[r2SCAN+rVV10//rev-vdW-DF2] the reaction 134/5 CuAl(s) + [Cu(iPr-amd)]2(g) → 16/5 Cu9Al4(s) + 5/2 Al4C3(s) + 4 AlN(s) + 17/2 CH4(g), iPr-amd: N,N'-diisopropylacetamidinate (remark: this method missed its lab check, putting depositions too far uphill): E_elec(products) − E_elec(reactants) = -18.46 eV, reaction free energy ΔG(T = 200 °C, pi = 1 bar for each gas) = -23.69 eV, reaction free energy ΔG(T = 300 °C, pi = 1 bar for each gas) = -24.56 eV, reaction free energy ΔG(T = 400 °C, pi = 1 bar for each gas) = -25.44 eV
[optB88-vdW//rev-vdW-DF2] reaction 2 Ni(iPr-dad)2(g) + SiCl4(g) → Ni2Si(s) + 2 iPr-dad(g) + 6 C2H4(g) + 4 HCN(g) + 4 HCl(g), iPr-dad: 1,4-diisopropyl-1,4-diazabutadiene (remark: this method missed its lab check, putting depositions too far uphill): E_elec(products) − E_elec(reactants) = 13.50 eV, reaction free energy ΔG(T = 200 °C, pi = 1 bar for each gas) = 1.81 eV, reaction free energy ΔG(T = 300 °C, pi = 1 bar for each gas) = -0.34 eV, reaction free energy ΔG(T = 400 °C, pi = 1 bar for each gas) = -2.48 eV
[rev-vdW-DF2] reaction 5 HfBr4(g) + 8 SiHCl3(g) + 10 H2(g) → Hf5Si4(s) + 4 SiCl4(g) + 20 HBr(g) + 8 HCl(g) (remark: this method missed its lab check, putting depositions too far uphill): E_elec(products) − E_elec(reactants) = 26.30 eV, reaction free energy ΔG(T = 200 °C, pi = 1 bar for each gas) = 20.54 eV, reaction free energy ΔG(T = 300 °C, pi = 1 bar for each gas) = 19.41 eV, reaction free energy ΔG(T = 400 °C, pi = 1 bar for each gas) = 18.30 eV
[optB88-vdW//rev-vdW-DF2] reaction Rh(EtCp)(chd)(g) + 17/2 H2(g) → Rh(s) + C6H6(g) + 7 CH4(g), chd: 1,3-cyclohexadiene (remark: this method missed its lab check, putting depositions too far uphill): E_elec(products) − E_elec(reactants) = -7.44 eV, reaction free energy ΔG(T = 200 °C, pi = 1 bar for each gas) = -5.96 eV, reaction free energy ΔG(T = 300 °C, pi = 1 bar for each gas) = -5.89 eV, reaction free energy ΔG(T = 400 °C, pi = 1 bar for each gas) = -5.79 eV